FeIrPt6 [I4/mmm], (100) surface, 3.9 Å film
functional: PET-OMat-S (machine-learned potential)
surface energy per unit area: 2.06 J/m2

hexagonal Ga3Pd2Ca3Ge [P-62m], (10-10) facet, 6.3 Å thick film
functional: hybrid DFT (HSE06)
remark: doubtful: it includes the strain energy of another functional's geometry
surface energy per unit area: 0.91 J/m2

Mg2HgZnTe4 [P3m1], (11-20) surface, 6.7 Å film
functional: SG4
remark: doubtful: it includes the strain energy of another functional's geometry
surface energy per unit area: 0.24 J/m2

Ca2Ga3Al [Cm], (010) surface, 9.0 Å film
functional: hybrid DFT (HSE06)
remark: doubtful: it includes the strain energy of another functional's geometry
surface energy per unit area: 0.94 J/m2

orthorhombic Ag3Pd [Pmmn], (100) facet, 11.6 Å thick film
functional: PET-OMat-S (machine-learned potential)
surface energy per unit area: 0.83 J/m2

tetragonal W3Nb5 [P4/mmm], (110) facet, 4.5 Å thick film
functional: hybrid DFT (HSE06)
remark: doubtful: it includes the strain energy of another functional's geometry
surface energy per unit area: 2.87 J/m2

orthorhombic Au2PdHf [Pmmn], (001) facet, 20.0 Å thick film
functional: r2SCAN+rVV10
surface energy per unit area: 1.78 J/m2

SrSnO3 [Cmcm], (110) surface, 12.2 Å film
functional: SevenNet-l3i5 (machine-learned potential)
surface energy per unit area: 0.92 J/m2

tetragonal Co4Mn [I4/m], (101) facet, 8.7 Å thick film
functional: DFT (PBEsol)
surface energy per unit area: 3.39 J/m2

orthorhombic rubidium triiodide [Pnma], (001) facet, 14.7 Å thick film
functional: r2SCAN+D4+SOC
remark: doubtful: it includes the strain energy of another functional's geometry
surface energy per unit area: 0.14 J/m2

Cu4MnSe4 [I-42m], (001) surface, 16.7 Å film
functional: DFT (r2SCAN)
surface energy per unit area: 0.65 J/m2

hexagonal Al3RuTi2 [P63/mmc], (10-10) facet, 8.8 Å thick film
functional: MACE-MPA-0 (machine-learned potential)
surface energy per unit area: 1.57 J/m2

tetragonal NiRu4Hf5 [P4/mmm], (110) facet, 9.0 Å thick film
functional: MACE-MPA-0 (machine-learned potential)
surface energy per unit area: 1.90 J/m2

CrAlF6 [R-3], (11-20) surface, 12.4 Å film
functional: r2SCAN+rVV10
remark: doubtful: it includes the strain energy of another functional's geometry
surface energy per unit area: 1.18 J/m2

MoPt2Ag [P4/mmm], (110) surface, 5.9 Å film
functional: HISS+SOC
remark: doubtful: it includes the strain energy of another functional's geometry
surface energy per unit area: 2.22 J/m2

RhPt2B [Pmmn], (100) surface, 4.2 Å film
functional: DFT (PBEsol)
surface energy per unit area: 2.49 J/m2

tetragonal HgCs2F4 [I4/mmm], (001) facet, 21.4 Å thick film
functional: DFT (r2SCAN)
surface energy per unit area: 0.15 J/m2

orthorhombic CoNb [Pnma], (010) facet, 5.9 Å thick film
functional: hybrid DFT (HSE06)
remark: doubtful: it includes the strain energy of another functional's geometry
surface energy per unit area: 2.81 J/m2

tetragonal Mo2Ta5 [I4/mmm], (100) facet, 4.8 Å thick film
functional: hybrid DFT (HSE06)
remark: doubtful: it includes the strain energy of another functional's geometry
surface energy per unit area: 3.06 J/m2

Ti3MnPd4 [P4/mmm], (110) surface, 8.7 Å film
functional: DFT (PBEsol)
surface energy per unit area: 2.00 J/m2

cubic SnVNbTi [F-43m], (110) facet, 6.8 Å thick film
functional: SevenNet-l3i5 (machine-learned potential)
surface energy per unit area: 1.22 J/m2

monoclinic AlCu2Pt [C2/m], (010) facet, 5.5 Å thick film
functional: DFT (PBEsol)
surface energy per unit area: 1.96 J/m2

trigonal BiMnCsCl6 [P312], (11-20) facet, 13.7 Å thick film
functional: MACE-MPA-0 (machine-learned potential)
surface energy per unit area: 0.14 J/m2

Z-phase CrNbN, (110) facet, 4.2 Å thick film
functional: hybrid DFT (HSE06)
remark: doubtful: it includes the strain energy of another functional's geometry
surface energy per unit area: 2.26 J/m2

TiSiNbGe3 [C2], (100) surface, 8.6 Å film
functional: DFT (r2SCAN)
surface energy per unit area: 1.57 J/m2

orthorhombic Mg2Sr3Ba3 [Immm], (010) facet, 8.9 Å thick film
functional: DFT (r2SCAN)
surface energy per unit area: 0.39 J/m2

monoclinic AgPd3Te [P21/m], (010) facet, 4.7 Å thick film
functional: r2SCAN+SOC
remark: doubtful: it includes the strain energy of another functional's geometry
surface energy per unit area: 0.81 J/m2

tetragonal MgBaO2 [P4/nmm], (100) facet, 7.8 Å thick film
functional: MACE-MPA-0 (machine-learned potential)
surface energy per unit area: 0.81 J/m2

trigonal Cu7Pd2 [P-31m], (11-20) facet, 4.5 Å thick film
functional: BEEF-vdW
remark: doubtful: it includes the strain energy of another functional's geometry
surface energy per unit area: 1.41 J/m2

monoclinic WTiO3 [C2/m], (100) facet, 10.4 Å thick film
functional: hybrid DFT (HSE06)
remark: doubtful: it includes the strain energy of another functional's geometry
surface energy per unit area: 1.13 J/m2

NbW3Mo2 [Imma], (010) surface, 9.5 Å film
functional: DFT (r2SCAN)
surface energy per unit area: 3.92 J/m2

trigonal Al2YbSi2 [P-3m1], (11-20) facet, 12.4 Å thick film
functional: MS-PBEl
remark: doubtful: it includes the strain energy of another functional's geometry
surface energy per unit area: 0.97 J/m2